Formula  Space group  System  Theory  WF [eV]
Sc₂N  R3̄m  (101̄7) face  r2SCAN meta-GGA  3.02
AlYC  Cmcm  (021) face  vdW-DF3-opt2  3.14